formula & theory & remark & log10 of the fraction of collisions leading to reaction at 100 °C (high-pressure limit) & log10 of the fraction of collisions leading to reaction at 200 °C (high-pressure limit) & log10 of the fraction of collisions leading to reaction at 300 °C (high-pressure limit) & log10 of the fraction of collisions leading to reaction at 400 °C (high-pressure limit) \\
\hline
gas-phase silylation ScCp2Cl + SiH4 → Sc(SiH3)CpCl + CpH & transition-state theory with Eckart tunneling on ωB97M-V//ωB97X-D3(BJ) & not checked against measurements & -28.2 & -21.9 & -18.4 & -16.2 \\
oxidative addition reaction Ru(CH₂CHCH₂)₂ + SiH₂Cl₂ → Ru(CH₂CHCH₂)₂(SiH₂Cl)Cl in the gas phase & transition-state theory with Eckart tunneling on ωB97M-V//ωB97X-D3(BJ) & this method missed its lab check on rates; overstated, as the saddle lies below the reactants; may be far slower at low pressure & -0.4 & -1.5 & -2.4 & -3.0 \\